Bi3Ga5O12 [Ia-3d] by HSE06 hybrid DFT => calculated band gap 4.4 eV
CdCN2 [R-3m] by G0W0 with spin-orbit coupling => calculated band gap 4.2 eV
Fe2Ge [#164] by r2SCAN meta-GGA => calculated band gap 0.0 eV
Ba4Sr3IClF12 [#174] by r2SCAN meta-GGA => calculated band gap 5.8 eV
Sc2Hf5O13 [#2] by HSE06 hybrid DFT => calculated band gap 5.9 eV
Ga3VO7 [#160] by HSE06 hybrid DFT => calculated band gap 5.0 eV
PtRhTe3 [P63mc] by HSE06 hybrid DFT => calculated band gap 0.0 eV
TaNi2Cu [#139] by r2SCAN meta-GGA => calculated band gap 0.0 eV
MgSi8As10 [C2/m] by r²SCAN+rVV10 => calculated band gap 0.2 eV
Co2MoO4(TeO3) [#146] by r²SCAN+U+rVV10 => calculated band gap 2.6 eV
V5MnBeSi [#25] by r2SCAN meta-GGA => calculated band gap 0.0 eV
Zn2P2Se6 [#148] by HSE06 hybrid DFT => calculated band gap 2.2 eV
Cs2MgAuAs [#129] by r2SCAN meta-GGA => calculated band gap 0.8 eV
PtGe3O8 [#113] by an optimally tuned hybrid with spin-orbit coupling => calculated band gap 3.9 eV
CuTi35N36 [P4/mmm] by r2SCAN meta-GGA => calculated band gap 0.0 eV
Si9O4N6 [#4] by r2SCAN meta-GGA => calculated band gap 1.4 eV
Bi7Ta3O18 [#1] by HSE06 hybrid DFT => calculated band gap 3.7 eV
Pr3CBr5 [#12] by r²SCAN+rVV10 (remark: 4f levels left out) => calculated band gap 2.3 eV
K4RuSb3F24 [#47] by PBE0 => calculated band gap 4.8 eV
InTa2WSe6 [#174] by r²SCAN+rVV10 => calculated band gap 0.0 eV
ZnGaON [#31] by HSE06 hybrid DFT => calculated band gap 2.7 eV
(As4S5)(S8)3 [#1] by HSE06 hybrid DFT => calculated band gap 3.3 eV
Mn2FeCr5N8 [#123] by HSE06 hybrid DFT => calculated band gap 0.0 eV
pyrite-type NiAs2 [Pa-3] by DFT-LDA => calculated band gap 0.0 eV [experiment: NiAs2 (β, rammelsbergite, marcasite type, Pnnm): band gap = 0.05 eV (ceramic, thermal gap, approximate, from data at 400-500 K, resistivity vs temperature)]